the study of a defect (r2SCAN, against HSE06's band edges) gives interstitial Be in Mg2GeSiN4 (space group Pmn21) an energy of formation of the defect with the Fermi energy at the gap centre, in the growth limit that favours it of 2.88 eV and an energy to form the interstitial from its elemental reservoir at a mid-gap Fermi level of 1.32 eV.
r2SCAN+rVV10 predicts that AgGa15In16Sb32 (space group I-4m2, no. 119) has an E_form of -0.16 eV atom⁻¹.
HSE06, as a correction to r2SCAN+rVV10 predicts that the zinc blende copper(I) bromide (110) surface has an ionization energy (HSE06) of 6.21 eV and an electron affinity (EA) from the HSE06 hybrid functional of 3.99 eV.
r2SCAN predicts that the Cu2PbSe2Te (101) surface (space group Imm2, no. 44) (remark: on the PbCu2 side of (101), C next to Cu, O to Pb and Te) has a r2SCAN CO2* dissociation barrier of 2.60 eV, a r2SCAN E_act for surface dissociation of CO2 (gas-phase initial state) of 2.458 eV, a r2SCAN dissociative adsorption energy of CO2 (adjacent fragments) of 1.64 eV and a r2SCAN TS energy for CO2 dissociation relative to the gas-phase molecule and clean surface of 2.46 eV.